Q: What does harmonic transition-state theory on rev-vdW-DF2 give for AlCl3* → AlCl2* + Cl* on Al/Ir-terminated IrAl(110) with 2.9 preadsorbed PF3 per nm² (A = 1.02 nm²) (remark: this method missed its lab check on clean surfaces' barriers; may be too fast, as any rise to the separated fragments isn't counted)?
A: The 200 °C forward rate constant, log10(k/s⁻¹) is 9.5, the 300 °C forward rate constant, log10(k/s⁻¹) is 10.1, the 400 °C forward rate constant, log10(k/s⁻¹) is 10.6 and the log10(sr) at 300 °C, with sr the reactive sticking coefficient without blocking by the layer is 0.0.

Task: estimate the HSE result for Mg_Hf near the a-HfO2/a-InGaZn4O7 interface (depth 0.7 Å in a-HfO2 from interface 1, CN(O) = 5, EF at the a-InGaZn4O7 VBM, chemical potentials from hcp Mg and hcp Hf) (remark: one site in one model; a hybrid's energy for a metal is a doubtful reference; not checked against measurements).
Answer: formation energy of the defect with charge q = +1 4.52 eV, formation energy of the defect with charge q = 0 5.75 eV and formation energy of the defect with charge q = -1 7.63 eV